Calculated properties

[r2SCAN] Hf-Ni compound Hf2Ni [I4/mcm]: phonon cutoff frequency = 218 cm⁻¹, centroid of the phonon DOS = 125 cm⁻¹, Debye temperature θ_D from the average phonon frequency = 241 K, widest gap in the phonon density of states = 0 cm⁻¹, zero-point energy = 23.3 meV/atom, specific heat capacity at constant volume c_V (T = 298 K) = 0.174 J g⁻¹ K⁻¹
[r2SCAN+SOC] GeLaS3 [P2_1/c], n-type conduction: thermoelectric power at 900 K and a carrier density of 1e+18 cm⁻³ = -751 μV/K, thermoelectric power at 900 K and a carrier density of 1e+19 cm⁻³ = -552 μV/K, thermoelectric power at 900 K and a carrier density of 1e+20 cm⁻³ = -355 μV/K, thermoelectric power at 900 K and a carrier density of 1e+21 cm⁻³ = -165 μV/K
[r2SCAN+U+rVV10 and HSE06] BrCa2FeO3 [P4/nmm]: wavenumber of the most intense infrared band = 315 cm⁻¹, integrated intensity of the strongest infrared absorption band = 1383 km/mol, sum of IR intensities = 4883 km/mol, frequency of the highest polar LO mode = 759 cm⁻¹
[HSE06+SOC] calcium gallium nitride (CaGaN) [P4/nmm]: undoped thermopower S at room temperature with relaxation time inversely proportional to the DOS = -4 μV/K, undoped thermopower S at 600 K with relaxation time inversely proportional to the DOS = -9 μV/K, undoped thermopower S at 900 K with relaxation time inversely proportional to the DOS = -12 μV/K
[r2SCAN+U and HSE06] silver copper chromium oxide (AgCuCr2O4) [P-6m2]: effective e_33 along the optimum direction = 0.00 C m⁻², maximum longitudinal piezoelectric coefficient d_33* = 0.0 pC/N, highest shear-mode piezoelectric charge coefficient = 0.0 pC/N, magnitude of the hydrostatic piezoelectric strain constant = 0.0 pC/N, effective g_33 along the optimum direction = 0.2 mV m/N, (k_t²)_max = 0.0 %
[r2SCAN] calcium aluminum arsenide (CaAl2As2) [R-3m]: electron–LO-phonon coupling constant α_e = 0.500, stabilisation energy of the electron polaron = 17 meV, effective mass of the electron polaron = 0.39 mₑ, hole polaron coupling constant (Froehlich alpha) = 0.344, E_bind of the hole polaron = 12 meV, hole effective mass including the polaron correction = 0.22 mₑ
[r2SCAN+U] Al2MnO4 spinel [Fd-3m]: vibrational free energy F_vib at T = 50 K = 82 meV/atom, vibrational free energy F_vib at T = 100 K = 81 meV/atom, vibrational free energy F_vib at T = 200 K = 76 meV/atom, vibrational free energy F_vib at T = 298 K = 66 meV/atom, vibrational free energy F_vib at T = 600 K = 0.0 meV/atom, vibrational free energy F_vib at T = 1000 K = -141 meV/atom
[HSE06+SOC] IrPSb [P2_1/c]: thermopower S (undoped, T = 900 K) = 429 μV/K
[r2SCAN] hafnium sulfide (HfS2) [R-3m]: hole Fröhlich polaron binding energy = 65 meV, binding energy E_b of the Frohlich electron polaron = 49 meV
[r2SCAN+rVV10] rubidium mercury palladium bromide (Rb2Hg2PdBr8) [C2/m]: rms displacement of Rb along the a axis at 298 K = 0.154 angstrom, RMS atomic displacement (Rb, b axis, 298 K) = 0.191 angstrom, rms displacement of Rb along c at 298 K = 0.173 angstrom, rms displacement of Hg along the a axis at 298 K = 0.143 angstrom, RMS atomic displacement (Hg, b axis, 298 K) = 0.254 angstrom, rms displacement of Hg along c at 298 K = 0.192 angstrom
[r2SCAN+rVV10 and r2SCAN] Ag2CdSSiTe3 [Cm]: effective e_33 along the optimum direction = 0.25 C m⁻², maximum longitudinal piezoelectric coefficient d_33* = 6.0 pC/N, highest shear-mode piezoelectric charge coefficient = 9.4 pC/N, magnitude of the hydrostatic piezoelectric strain constant = 0.9 pC/N, effective g_33 along the optimum direction = 60.3 mV m/N, (k_t²)_max = 0.9 %
[r2SCAN and HSE06] barium silver zinc fluoride (BaAgZnF6) [C2]: stiffness matrix element C11 = 78.6 GPa, stiffness matrix element C12 = 47.4 GPa, stiffness matrix element C13 = 45.8 GPa, stiffness matrix element C22 = 88.7 GPa, stiffness matrix element C23 = 45.8 GPa, stiffness matrix element C33 = 63.2 GPa
[r2SCAN] calcium indium titanium oxide (CaIn2TiO6) [R3]: square of the largest thickness-shear coupling factor k = 5.9 %, maximum effective transverse piezoelectric coefficient e_31,f = 1.15 C m⁻², highest piezoelectric harvester figure of merit = 8.7 GPa
[r2SCAN] Sr2ScGaS5 [Cmc21], at 300 K: frequency at which the normalised accumulated lattice thermal conductivity for 100 nm crystallites reaches 50% = 67 cm⁻¹, frequency at which the normalised accumulated lattice thermal conductivity for 100 nm crystallites reaches 90% = 182 cm⁻¹
[r2SCAN+rVV10] manganese hafnium selenide (Mn2HfSe6) [C2/m]: rms displacement of Se along the a axis at 298 K = 0.104 angstrom, RMS atomic displacement (Se, b axis, 298 K) = 0.090 angstrom, rms displacement of Se along c at 298 K = 0.101 angstrom
[r2SCAN] niobium copper silicide (Nb5Cu4Si4) [I4/m]: Drude plasma frequency = 2.5 eV, ⟨v_F²⟩^(1/2) = 0.36 ×10⁶ m/s, N(E_F) for both spins = 0.27 per eV per atom, electron-phonon coupling strength = 0.20, electron-phonon coupling parameter for transport = 0.20, median phonon energy weighted by α_tr²F(ω)/ω = 22 meV
[r2SCAN] silver zinc palladium fluoride (AgZnPdF6) [C2/c], at 300 K: median group velocity of heat-carrying phonons along the direction of highest thermal conductivity = 1.3 km/s, median relaxation time of heat-carrying phonons along the highest-κ direction = 3.7 ps
[r2SCAN+SOC] CCdFO3Rb [P-6m2], hole carriers (remark: The holes are so heavy that they may hop rather than move in bands, which the calculation assumes): thermoelectric power at 900 K and a carrier density of 1e+18 cm⁻³ = 876 μV/K, thermoelectric power at 900 K and a carrier density of 1e+19 cm⁻³ = 678 μV/K, thermoelectric power at 900 K and a carrier density of 1e+20 cm⁻³ = 480 μV/K, thermoelectric power at 900 K and a carrier density of 1e+21 cm⁻³ = 280 μV/K
[r2SCAN] nickel germanide (Ni19Ge12) [C2], at 300 K (remark: metallic, and in good metals electrons carry most of the heat; the lattice part leaves out scattering by electrons, so may be too high): single-grain lattice thermal conductivity κ_l (a axis, 100 nm grain) = 1.4 W/(m K), lattice contribution to the thermal conductivity along b within one grain of size 100 nm = 1.3 W/(m K), lattice contribution to the thermal conductivity along c within one grain of size 100 nm = 1.1 W/(m K)
[r2SCAN] Al2Ge2O7 [C2/c]: electron–LO-phonon coupling constant α_e = 1.73, stabilisation energy of the electron polaron = 140 meV, effective mass of the electron polaron = 0.56 mₑ, hole polaron coupling constant (Froehlich alpha) = 6.49, mean polar LO phonon energy = 79 meV
[r2SCAN+rVV10] orthorhombic antiperovskite OSiSr3: one-dimensional rms displacement of Sr atoms at 298 K = 0.110 angstrom, one-dimensional rms displacement of Si atoms at 298 K = 0.108 angstrom, one-dimensional rms displacement of O atoms at 298 K = 0.090 angstrom
[r2SCAN] alpha-O4SiZn2, at 600 K: cubic anharmonic force as a percentage of the harmonic force at classical thermal displacements = 22, four-phonon percentage of the total scattering rate of heat-carrying phonons = 19, tunnelling contribution as a percentage of thermal conductivity = 21
[r2SCAN] zirconium cobalt silicide (ZrCoSi) [Pnma]: mean α_L (100 K) = 3.9 10⁻⁶/K, mean α_L (200 K) = 6.8 10⁻⁶/K, mean α_L (300 K) = 7.7 10⁻⁶/K, mean α_L (400 K) = 8.1 10⁻⁶/K, mean α_L (500 K) = 8.2 10⁻⁶/K, mean α_L (700 K) = 8.3 10⁻⁶/K
[r2SCAN+SOC] BaS2Se [P-42_1m]: intrinsic σ/τ along the a axis at 900 K = 0.00047 ×10¹⁸ per Ω m s, intrinsic c-axis conductivity per unit relaxation time (σ_c/τ) at T = 900 K = 0.00031 ×10¹⁸ per Ω m s